EAM (force field) gives MgTiTa [P4/nmm] a bulk modulus of 77 GPa.
GGA-PBEsol gives NaTl2AlF6 [Fm-3m] a bulk modulus of 50 GPa.
GGA-PBEsol gives ordered Cs0.25Rb0.75BrF [Amm2] a bulk modulus of 21 GPa.
PET-OMat-S (machine-learned potential) gives LaRuNiAs2 [P4/nmm] a bulk modulus of 128 GPa.
GGA-PBEsol predicts that CdCo3O4 [Pm-3m] (remark: not the ground state) has a bulk modulus of 183 GPa.
HSE predicts that Sc3Cu3SeS5 [P31m] has a bulk modulus of 81 GPa.
MACE-MPA-0 (machine-learned potential) predicts that HfTa2Ge2 [P4/mbm] has a bulk modulus of 181 GPa.
SevenNet-l3i5 (machine-learned potential) predicts that HfZr4Ti2N7 [R3m] has a bulk modulus of 251 GPa.
PET-OMAD-S (machine-learned potential) gives MgZnPt3Si [R3m] a bulk modulus of 168 GPa.
r²SCAN predicts that CsRbMgCrH6 [P3m1] has a bulk modulus of 20 GPa.
r²SCAN gives Mg4La2PdPt [Amm2] a bulk modulus of 60 GPa.
PET-OMat-S (machine-learned potential) predicts that Ca4Cd3Ag [Im-3m] has a bulk modulus of 30 GPa.
PET-OMat-S (machine-learned potential) predicts that RuCo2Ni2Al5 [Amm2] has a bulk modulus of 171 GPa.
GGA-PBEsol gives ZrMoN2 [P31m] a bulk modulus of 283 GPa.
PET-OMat-S (machine-learned potential) predicts that Ba3SrBi2S [Immm] has a bulk modulus of 28 GPa.
PET-OMAD-S (machine-learned potential) gives ordered Ga0.4Al0.6As0.6Sb0.4 [Imm2] a bulk modulus of 58 GPa.
MACE-MPA-0 (machine-learned potential) gives Yb3GdCu8 [P-4m2] a bulk modulus of 71 GPa.
MACE-MPA-0 (machine-learned potential) gives Sr3Au2Sn2Pb2 [Cm] a bulk modulus of 34 GPa.
MACE-MPA-0 (machine-learned potential) gives ZrNbMn4 [P-3m1] a bulk modulus of 164 GPa.
GGA-PBEsol gives ordered HfTa0.5Nb0.5CrN3 [C2] a bulk modulus of 280 GPa.
GGA-PBEsol gives Y4CoAg [C2/c] a bulk modulus of 56 GPa.
GGA-PBEsol predicts that Ti3Ru2Cu [P4/mmm] has a bulk modulus of 196 GPa.
GGA-PBEsol predicts that CaPtCuGa2 [I-4m2] has a bulk modulus of 85 GPa.
vdW-DF gives RbAg3Se2 [P-3m1] (remark: doubtful: it relaxed to a cell whose proportions differ from the given one's by over 8%) a bulk modulus of 17 GPa.
GGA-PBEsol gives MgBe2Se3 [Cc] a bulk modulus of 66 GPa.
EAM (force field) predicts that Ni3Pt [P63/mmc] has a bulk modulus of 203 GPa.
GGA-PBEsol gives Ag4Sn2Se5 [R-3m] a bulk modulus of 60 GPa.
GGA-PBEsol gives Hf5C4N [Immm] a bulk modulus of 256 GPa.
GGA-PBEsol gives Ta2PdAl3 [P63/mmc] a bulk modulus of 179 GPa.
GGA-PBEsol gives K2NaNbSe4 [I-42m] a bulk modulus of 18 GPa.
SevenNet-0 (machine-learned potential) gives MgCr5Te6Se2 [R3m] a bulk modulus of 53 GPa.
GGA-PBEsol gives ordered Mg0.8Zn0.2Y [P4/mmm] a bulk modulus of 47 GPa.